Simulation summary

Compound	Symmetry	System	Method	Remark	Result
Ba₂OBr₂	Ibam, orthorhombic	negative charge carriers (e⁻)	r²SCAN + SOC	-	Seebeck coefficient α for a doping density of 1e+18/cm³ at 300 K -427 μV K⁻¹; Seebeck coefficient α for a doping density of 1e+19/cm³ at 300 K -234 μV K⁻¹; Seebeck coefficient α for a doping density of 1e+20/cm³ at 300 K -80 μV K⁻¹
C₆H₄AgN₅	P1̄, triclinic	negative charge carriers (e⁻)	HSE06 + SOC	The electrons are so heavy that they may hop rather than move in bands, which the calculation assumes	Seebeck coefficient α for a doping density of 1e+18/cm³ at 300 K -700 μV K⁻¹; Seebeck coefficient α for a doping density of 1e+19/cm³ at 300 K -502 μV K⁻¹; Seebeck coefficient α for a doping density of 1e+20/cm³ at 300 K -305 μV K⁻¹; Seebeck coefficient α for a doping density of 1e+21/cm³ at 300 K -112 μV K⁻¹